{"formula": "Hf₄PdGa", "sg": "I422, #97", "xc": "DFT-r2SCAN", "mean Bader basin volume (Hf) [Å³]": 18.7, "mean Bader basin volume (Pd) [Å³]": 22.2, "mean Bader basin volume (Ga) [Å³]": 20.3}